DFT results

compound  space group  case  theory  result
Cd2Mg2STe3  P3m1  -  DFT (PBEsol)  lowest optical phonon at the zone centre (negative if imaginary) 23.58 cm⁻¹
CaCdO2  R-3m  -  DFT (PBEsol)  elastic constant C13 85.20 GPa; elastic constant C33 196.6 GPa; elastic constant C44 49.23 GPa; Poisson's ratio (Hill average) 0.310; longitudinal speed of sound in a polycrystal 5.903 km/s; transverse speed of sound in a polycrystal 3.097 km/s
MgHfN2  I41/amd  -  SG4  volume 11 Å³/atom
CuZnScSe₃  Cm  -  DFT (PBEsol)  formation energy -0.8 eV/atom
ZnMg3SeTe3  Pmm2  -  PET-MAD-S 1.6 (machine-learned potential)  volume 31 Å³/atom
Mo₂SiP  P4mm  -  rVV10  formation energy -0.3 eV/atom
SrPbSeO₆  P312  -  hybrid DFT (HSE06)  computed band gap 3.1 eV
Mg₂ZnC₃N₆  C2/m  at 16 GPa  DFT (r2SCAN)  computed band gap 3.7 eV